Relaxed structures from a DFT study of a C dangling bond (backed by three C) near the interface of SiO2 on diamond(111)

They can include metastable forms and reference structures, such as a clean host or a free molecule. Learned potentials proposed many of the starting structures, and made any amorphous part.

A reaction's end (C200H5O67Si24, net moment 1 μB), relaxed in HSE06:
296
Lattice="10.0686 0 0 1.2586 10.8996 0 0.5318 0.5294 20.6019" pbc="T T T"
C 0.136 0.127 0.712
C 2.664 0.124 0.729
C 5.168 0.108 0.681
C 7.686 0.12 0.705
C 1.39 2.314 0.726
C 3.909 2.31 0.693
C 6.427 2.301 0.698
C 8.961 2.305 0.746
C 2.638 4.5 0.743
C 5.164 4.495 0.71
C 7.694 4.475 0.71
C 1.374 6.656 0.699
C 3.895 6.684 0.742
C 6.42 6.675 0.726
C 7.674 8.831 0.726
C 10.196 8.835 0.693
C 2.659 8.852 0.701
C 10.2 4.481 0.771
C 8.93 6.64 0.752
C 5.165 8.842 0.754
C 2.654 1.58 1.228
C 5.167 1.573 1.185
C 7.687 1.573 1.23
C 10.208 1.577 1.237
C 3.909 3.764 1.226
C 6.423 3.758 1.216
C 2.638 5.947 1.229
C 7.674 5.928 1.23
C 1.392 8.117 1.201
C 3.908 8.128 1.246
C 6.418 8.119 1.248
C 8.936 8.109 1.233
C 2.653 10.299 1.245
C 5.173 10.292 1.233
C 7.684 10.292 1.235
C 10.202 10.292 1.205
C 1.384 3.764 1.265
C 8.95 3.759 1.262
C 5.161 5.944 1.253
C 10.197 5.926 1.26
C 5.167 1.575 2.748
C 2.653 1.58 2.768
C 7.683 1.574 2.765
C 10.206 1.576 2.772
C 1.393 3.756 2.788
C 3.91 3.758 2.767
C 6.423 3.756 2.762
C 8.939 3.756 2.785
C 2.642 5.943 2.771
C 5.164 5.938 2.779
C 7.677 5.93 2.772
C 10.202 5.939 2.785
C 1.391 8.117 2.756
C 3.902 8.122 2.777
C 6.427 8.116 2.777
C 8.942 8.116 2.77
C 2.652 10.298 2.774
C 5.172 10.302 2.77
C 7.684 10.296 2.769
C 10.201 10.292 2.755
C 8.943 0.847 3.274
C 1.394 0.852 3.283
C 3.912 0.854 3.277
C 6.424 0.85 3.274
C 2.652 3.031 3.287
C 5.166 3.028 3.272
C 7.681 3.028 3.282
C 10.201 3.028 3.293
C 1.391 5.212 3.294
C 3.904 5.212 3.281
C 6.421 5.208 3.284
C 8.94 5.21 3.29
C 2.646 7.393 3.282
C 5.164 7.393 3.287
C 7.683 7.388 3.283
C 10.203 7.392 3.282
C 1.39 9.569 3.273
C 3.91 9.574 3.285
C 6.427 9.571 3.284
C 8.944 9.569 3.278
C 8.942 0.847 4.812
C 1.393 0.851 4.818
C 3.911 0.854 4.817
C 6.424 0.851 4.813
C 2.652 3.03 4.824
C 5.166 3.027 4.816
C 7.68 3.027 4.818
C 10.2 3.028 4.824
C 1.393 5.212 4.825
C 3.906 5.209 4.817
C 6.423 5.208 4.818
C 8.941 5.21 4.82
C 2.648 7.391 4.817
C 5.166 7.39 4.819
C 7.686 7.389 4.817
C 10.204 7.392 4.819
C 1.391 9.569 4.812
C 3.91 9.573 4.819
C 6.428 9.572 4.817
C 8.945 9.57 4.816
C 1.392 2.303 5.333
C 3.908 2.304 5.335
C 6.424 2.301 5.33
C 8.94 2.299 5.329
C 2.651 4.485 5.336
C 5.164 4.481 5.328
C 7.681 4.482 5.327
C 10.201 4.483 5.33
C 1.393 6.666 5.334
C 3.907 6.661 5.328
C 6.425 6.664 5.328
C 8.944 6.663 5.329
C 2.648 8.845 5.326
C 5.169 8.845 5.327
C 7.686 8.845 5.327
C 10.205 8.843 5.33
C 3.91 11.027 5.329
C 6.427 11.026 5.327
C 8.942 11.023 5.328
C 11.458 11.023 5.324
C 1.391 2.302 6.869
C 3.906 2.304 6.877
C 6.423 2.3 6.868
C 8.939 2.299 6.865
C 2.651 4.485 6.874
C 5.165 4.481 6.865
C 7.683 4.483 6.857
C 10.202 4.484 6.861
C 1.395 6.665 6.871
C 3.909 6.659 6.864
C 6.428 6.665 6.862
C 8.945 6.662 6.861
C 2.649 8.844 6.861
C 5.172 8.845 6.859
C 7.688 8.846 6.861
C 10.207 8.842 6.868
C 3.908 11.027 6.866
C 6.428 11.026 6.863
C 8.942 11.022 6.869
C 11.457 11.023 6.859
C 2.645 1.578 7.391
C 5.164 1.577 7.385
C 7.68 1.571 7.387
C 10.2 1.574 7.378
C 1.391 3.758 7.375
C 3.906 3.758 7.392
C 6.424 3.756 7.369
C 8.941 3.754 7.364
C 2.65 5.939 7.391
C 5.171 5.933 7.374
C 7.682 5.937 7.371
C 10.207 5.937 7.375
C 1.398 8.115 7.389
C 3.908 8.113 7.357
C 6.435 8.123 7.374
C 8.947 8.115 7.369
C 2.645 10.3 7.365
C 5.173 10.3 7.364
C 7.683 10.298 7.381
C 10.203 10.294 7.378
C 2.64 1.577 8.941
C 5.159 1.576 8.925
C 7.681 1.573 8.936
C 10.197 1.574 8.916
C 1.388 3.758 8.904
C 3.905 3.758 8.942
C 6.427 3.756 8.897
C 8.941 3.761 8.886
C 2.65 5.94 8.943
C 5.178 5.938 8.911
C 7.693 5.932 8.906
C 10.2 5.932 8.908
C 1.402 8.112 8.944
C 3.915 8.126 8.893
C 6.439 8.124 8.913
C 8.948 8.112 8.896
C 2.654 10.293 8.914
C 5.161 10.295 8.908
C 7.681 10.297 8.926
C 10.203 10.293 8.914
C 3.91 9.57 9.282
C 1.385 0.844 9.449
C 3.889 0.847 9.434
C 8.938 0.846 9.438
C 5.163 3.029 9.433
C 7.697 3.032 9.413
C 10.186 3.032 9.405
C 1.381 5.212 9.442
C 3.915 5.214 9.442
C 6.44 5.211 9.43
C 8.944 5.206 9.389
C 5.188 7.409 9.383
C 7.693 7.379 9.427
C 10.209 7.376 9.429
C 1.399 9.562 9.438
C 6.417 9.573 9.446
C 8.943 9.569 9.419
C 6.417 0.85 9.456
C 2.64 3.033 9.456
C 2.671 7.4 9.457
H 8.942 5.197 10.473
O 3.83 0.821 10.827
O 8.927 0.836 10.832
O 5.162 3.025 10.837
O 7.747 3.053 10.807
O 10.131 3.054 10.797
O 7.716 7.333 10.836
O 10.212 7.331 10.832
O 5.234 7.471 10.757
O 1.439 9.538 10.844
O 8.946 9.569 10.82
O 1.391 0.812 10.861
O 6.395 0.848 10.867
O 2.623 3.041 10.866
O 1.328 5.218 10.857
O 3.936 5.225 10.856
O 6.487 5.205 10.85
O 2.736 7.452 10.881
O 6.369 9.574 10.863
Si 1.321 3.738 11.506
Si 6.463 3.712 11.48
Si 4.046 6.706 11.474
Si 8.969 8.109 11.48
Si 6.355 11.047 11.543
Si 11.429 10.997 11.534
H 3.736 9.508 11.788
O 3.753 9.794 12.707
O 4.466 6.781 13.007
O 6.541 3.599 13.062
O 1.078 3.669 13.077
O 9.033 8.248 13.062
O 11.215 10.967 13.119
O 6.289 11.142 13.142
H 3.487 9.027 13.216
O 7.174 6.813 14.088
Si 5.559 6.561 14.187
Si 5.855 3.619 14.525
Si 8.487 7.726 14.479
Si 0.837 3.338 14.636
Si 4.879 0.795 14.664
O 4.768 2.426 14.652
O 5.188 5.072 14.688
Si 11.457 11.169 14.701
O 0.745 1.753 14.909
O 9.518 3.929 15.229
O 9.744 6.96 15.188
O 2.112 4.042 15.337
O 5.112 7.623 15.285
O 2.487 10.15 15.313
O 6.292 0.56 15.381
O 8.185 8.964 15.485
O 10.08 10.891 15.515
O 4.965 10.979 15.541
O 6.994 3.592 15.656
Si 8.606 10.447 16.019
Si 8.347 4.121 16.331
Si 3.724 10.288 16.345
O 3.208 6.268 16.51
Si 2.368 4.899 16.675
Si 9.845 6.471 16.738
Si 4.404 7.338 16.69
O 8.419 5.673 16.868
O 10.967 5.377 17.148
O 3.96 8.84 17.054
O 8.433 10.586 17.629
O 8.454 3.266 17.692
O 3.084 3.857 17.689
O 5.5 6.692 17.694
O 10.256 7.75 17.672
O 3.281 11.143 17.654
Si 10.624 7.856 19.246
Si 8.258 10.766 19.213
Si 3.209 10.894 19.24
Si 8.285 3.495 19.262
Si 3.171 3.621 19.267
Si 5.661 6.541 19.274
O 3.242 0.647 19.932
O 5.689 0.574 19.862
O 8.228 0.646 19.901
O 0.667 0.669 19.916
O 6.967 2.823 19.895
O 1.896 2.887 19.918
O 4.441 2.858 19.884
O 8.276 4.989 19.894
O 5.689 5.051 19.891
O 1.861 7.138 19.879
O 6.936 7.258 19.922
O 8.177 9.325 19.925
O 10.709 9.344 19.87
O 3.239 9.401 19.884
O 9.558 2.847 19.964
O 3.123 5.07 19.952
O 9.43 7.098 19.972
O 4.415 7.276 19.953
H 10.732 5.008 20.29
H 5.698 9.369 20.272

A reaction's end (C200H5O67Si24, net moment 1 μB), relaxed in HSE06:
296
Lattice="10.0686 0 0 1.2586 10.8996 0 0.5318 0.5294 20.6019" pbc="T T T"
C 0.136 0.128 0.713
C 2.665 0.125 0.731
C 5.168 0.108 0.681
C 7.687 0.121 0.705
C 1.39 2.315 0.727
C 3.909 2.311 0.694
C 6.427 2.302 0.698
C 8.961 2.306 0.747
C 2.638 4.501 0.743
C 5.164 4.496 0.711
C 7.694 4.476 0.71
C 1.374 6.657 0.699
C 3.896 6.685 0.743
C 6.42 6.676 0.726
C 7.674 8.832 0.724
C 10.196 8.836 0.692
C 2.659 8.853 0.703
C 10.2 4.482 0.771
C 8.93 6.641 0.752
C 5.165 8.844 0.755
C 2.654 1.581 1.229
C 5.167 1.573 1.185
C 7.688 1.573 1.23
C 10.208 1.578 1.237
C 3.909 3.765 1.227
C 6.423 3.759 1.216
C 2.638 5.949 1.229
C 7.674 5.929 1.23
C 1.392 8.118 1.202
C 3.908 8.129 1.247
C 6.418 8.12 1.248
C 8.936 8.11 1.232
C 2.654 10.3 1.247
C 5.173 10.293 1.234
C 7.684 10.293 1.234
C 10.202 10.293 1.205
C 1.384 3.765 1.264
C 8.95 3.76 1.261
C 5.161 5.945 1.254
C 10.197 5.927 1.26
C 5.166 1.576 2.748
C 2.653 1.581 2.77
C 7.683 1.574 2.765
C 10.206 1.577 2.773
C 1.393 3.757 2.788
C 3.909 3.76 2.767
C 6.423 3.757 2.762
C 8.939 3.757 2.784
C 2.642 5.944 2.771
C 5.164 5.94 2.78
C 7.677 5.932 2.771
C 10.202 5.94 2.784
C 1.391 8.118 2.757
C 3.902 8.124 2.778
C 6.427 8.117 2.778
C 8.942 8.117 2.769
C 2.652 10.299 2.776
C 5.172 10.303 2.772
C 7.683 10.297 2.769
C 10.202 10.293 2.756
C 8.943 0.847 3.275
C 1.394 0.853 3.285
C 3.911 0.854 3.279
C 6.424 0.851 3.274
C 2.652 3.032 3.288
C 5.166 3.029 3.271
C 7.681 3.029 3.281
C 10.201 3.03 3.292
C 1.391 5.214 3.294
C 3.904 5.213 3.282
C 6.421 5.209 3.284
C 8.94 5.211 3.289
C 2.646 7.395 3.284
C 5.164 7.395 3.289
C 7.683 7.389 3.283
C 10.203 7.393 3.282
C 1.391 9.57 3.275
C 3.91 9.575 3.288
C 6.426 9.572 3.286
C 8.944 9.57 3.277
C 8.942 0.848 4.813
C 1.393 0.852 4.82
C 3.91 0.854 4.819
C 6.423 0.851 4.814
C 2.652 3.031 4.823
C 5.165 3.028 4.814
C 7.68 3.029 4.816
C 10.2 3.029 4.822
C 1.393 5.213 4.824
C 3.905 5.212 4.818
C 6.423 5.21 4.817
C 8.941 5.212 4.819
C 2.648 7.393 4.82
C 5.166 7.393 4.822
C 7.685 7.391 4.817
C 10.204 7.394 4.819
C 1.391 9.57 4.814
C 3.91 9.574 4.823
C 6.427 9.573 4.82
C 8.945 9.571 4.816
C 1.392 2.304 5.333
C 3.907 2.305 5.335
C 6.423 2.302 5.327
C 8.939 2.3 5.327
C 2.651 4.486 5.335
C 5.163 4.482 5.326
C 7.681 4.484 5.325
C 10.201 4.485 5.329
C 1.393 6.668 5.334
C 3.906 6.664 5.331
C 6.425 6.666 5.328
C 8.944 6.665 5.328
C 2.649 8.846 5.331
C 5.168 8.847 5.333
C 7.686 8.846 5.327
C 10.205 8.845 5.33
C 3.909 11.027 5.334
C 6.425 11.026 5.331
C 8.941 11.024 5.327
C 11.46 11.024 5.327
C 1.39 2.304 6.869
C 3.905 2.305 6.876
C 6.423 2.302 6.864
C 8.938 2.301 6.861
C 2.651 4.486 6.871
C 5.165 4.482 6.862
C 7.683 4.485 6.854
C 10.201 4.486 6.858
C 1.395 6.666 6.871
C 3.909 6.663 6.868
C 6.428 6.666 6.861
C 8.945 6.664 6.859
C 2.651 8.846 6.868
C 5.17 8.847 6.868
C 7.688 8.847 6.861
C 10.207 8.844 6.868
C 3.908 11.027 6.873
C 6.424 11.026 6.869
C 8.941 11.024 6.865
C 11.459 11.024 6.863
C 2.644 1.58 7.393
C 5.165 1.579 7.383
C 7.679 1.574 7.382
C 10.198 1.577 7.376
C 1.391 3.76 7.372
C 3.905 3.759 7.389
C 6.424 3.758 7.365
C 8.94 3.756 7.36
C 2.65 5.939 7.388
C 5.171 5.933 7.372
C 7.682 5.939 7.369
C 10.206 5.939 7.373
C 1.399 8.116 7.391
C 3.908 8.118 7.374
C 6.435 8.124 7.376
C 8.946 8.116 7.368
C 2.648 10.3 7.38
C 5.167 10.298 7.384
C 7.683 10.3 7.381
C 10.202 10.297 7.375
C 2.64 1.582 8.942
C 5.162 1.581 8.919
C 7.678 1.577 8.928
C 10.192 1.581 8.912
C 1.386 3.76 8.901
C 3.905 3.759 8.937
C 6.428 3.759 8.892
C 8.94 3.765 8.881
C 2.649 5.935 8.937
C 5.18 5.934 8.904
C 7.693 5.933 8.902
C 10.199 5.933 8.905
C 1.4 8.112 8.946
C 3.917 8.121 8.902
C 6.441 8.123 8.914
C 8.948 8.113 8.894
C 2.65 10.3 8.917
C 5.163 10.299 8.922
C 7.684 10.3 8.922
C 10.198 10.296 8.91
C 1.379 0.855 9.449
C 3.895 0.859 9.436
C 8.93 0.853 9.43
C 5.165 3.033 9.428
C 7.696 3.035 9.407
C 10.182 3.037 9.401
C 1.378 5.212 9.438
C 3.916 5.21 9.438
C 6.442 5.211 9.425
C 8.944 5.208 9.385
C 5.193 7.399 9.385
C 7.695 7.379 9.426
C 10.207 7.377 9.429
C 1.391 9.568 9.432
C 3.911 9.573 9.435
C 6.427 9.574 9.449
C 8.943 9.57 9.417
C 6.418 0.854 9.454
C 2.639 3.037 9.453
C 2.669 7.387 9.454
H 8.941 5.198 10.469
O 3.865 0.882 10.826
O 8.896 0.852 10.828
O 5.167 3.035 10.832
O 7.749 3.055 10.801
O 10.123 3.066 10.794
O 3.936 5.21 10.85
O 6.497 5.204 10.845
O 7.723 7.328 10.834
O 10.213 7.332 10.832
O 5.264 7.415 10.755
O 1.4 9.556 10.849
O 3.939 9.59 10.82
O 8.954 9.569 10.817
O 1.354 0.864 10.865
O 6.404 0.859 10.869
O 2.62 3.048 10.863
O 1.322 5.22 10.852
O 2.715 7.393 10.888
O 6.432 9.577 10.862
H 3.137 9.143 11.11
Si 1.317 3.742 11.501
Si 6.467 3.714 11.475
Si 4.061 6.686 11.477
Si 8.969 8.11 11.479
Si 6.357 11.049 11.529
Si 11.4 11.033 11.519
O 4.486 6.748 13.006
O 6.547 3.597 13.058
O 1.077 3.668 13.073
O 9.034 8.254 13.061
O 11.309 10.94 13.109
O 6.214 11.105 13.134
H 3.951 9.395 13.306
O 7.188 6.797 14.085
Si 5.571 6.547 14.19
Si 5.865 3.61 14.522
Si 8.495 7.716 14.476
O 4.777 2.415 14.637
Si 0.838 3.342 14.632
Si 4.873 0.785 14.655
O 5.203 5.06 14.706
Si 11.464 11.167 14.705
O 0.738 1.755 14.904
O 9.522 3.933 15.228
O 9.755 6.954 15.183
O 6.293 0.537 15.349
O 2.117 4.036 15.335
O 5.137 7.613 15.289
O 2.488 10.156 15.326
O 8.191 8.948 15.492
O 10.072 10.885 15.484
O 4.961 10.979 15.542
O 7.005 3.569 15.652
Si 8.605 10.436 16.011
Si 8.35 4.118 16.331
Si 3.728 10.28 16.353
O 3.214 6.264 16.503
Si 2.373 4.897 16.672
Si 9.85 6.468 16.735
Si 4.413 7.33 16.685
O 8.422 5.671 16.863
O 10.972 5.374 17.146
O 3.968 8.832 17.051
O 8.434 10.595 17.62
O 8.459 3.267 17.693
O 3.087 3.855 17.689
O 5.502 6.685 17.696
O 10.258 7.748 17.671
O 3.287 11.139 17.659
Si 10.625 7.856 19.245
Si 8.258 10.768 19.21
Si 3.21 10.893 19.244
Si 8.287 3.496 19.263
Si 3.171 3.622 19.267
Si 5.661 6.541 19.276
O 3.243 0.648 19.934
O 5.689 0.574 19.86
O 8.228 0.647 19.899
O 0.668 0.67 19.917
O 6.968 2.824 19.894
O 1.897 2.888 19.918
O 4.441 2.858 19.885
O 8.276 4.99 19.894
O 5.689 5.051 19.893
O 1.862 7.139 19.879
O 6.936 7.259 19.922
O 8.178 9.326 19.921
O 10.71 9.344 19.869
O 3.24 9.401 19.886
O 9.559 2.847 19.964
O 3.123 5.071 19.952
O 9.43 7.099 19.971
O 4.415 7.277 19.953
H 10.733 5.009 20.289
H 5.697 9.37 20.273
